Computed values

Crystal	Space group	System	Functional	Remark	Result
baddeleyite (ZrO2)	-	O–Hf defect pair (O_i–Hf_Zr), charge -1, spin 1/2, about C1 symmetry, nucleus: Zr with 8 O at 2.06 to 2.37 Å, 2.35 Å from the atom with the most spin	HSE06	this charge is never the stable one; the isotropic part is numerically unsure by about 3 MHz; the isotropic part lacks core polarization	principal ⁹¹Zr hyperfine value (smallest in size) 3.54 MHz; principal ⁹¹Zr hyperfine value (middle in size) 4.53 MHz; principal ⁹¹Zr hyperfine value (largest in size) 4.86 MHz
the gas-phase reaction Ga(SiH3)Cl2 → GaCl2 + SiH3	-	-	a collision-limit estimate on CCSD(T)//PBE0-D3(BJ)	not checked against measurements	log10 of an upper bound on the high-pressure rate constant in s⁻¹ (200 °C) -14.1; log10 of an upper bound on the high-pressure rate constant in s⁻¹ (300 °C) -8.5; log10 of an upper bound on the high-pressure rate constant in s⁻¹ (400 °C) -4.6
Al2O3 on As-terminated In0.5Ga0.5As(001)	-	As atom (bonded to 1 Ga at 2.45 Å, 1 Al at 2.59 Å and 1 In at 2.67 Å; 2.3 Å from the defect's centre; 0.8 Å into the In0.5Ga0.5As from the interface) at an As dangling bond (backed by one Al, one Ga and one In) with added OH (charge -2; 0.1 Å into the In0.5Ga0.5As from the interface) in a stack	r²SCAN ΔSCF on HSE06 geometries	atoms' shifts narrowly missed their lab check; one small model of the interface; the alloy is an ordered stand-in; the passivant doesn't stay bonded at the defect; the defect has rebonded away from its first site	core-level As 3d binding-energy shift (relative to the same atom without the defect) -1.62 eV
HfAu3	Pmmn	with the a axis shorter than b	LAK	not checked against measurements	product ρλ of resistivity and mean free path (constant mean free path, along a) 16.0 ×10⁻¹⁶ Ω m²; product ρλ of resistivity and mean free path (constant mean free path, along b) 9.47 ×10⁻¹⁶ Ω m²; product ρλ of resistivity and mean free path (constant mean free path, along c) 21.9 ×10⁻¹⁶ Ω m²; product ρλ of resistivity and mean free path (constant mean free path, averaged over directions) 14.0 ×10⁻¹⁶ Ω m²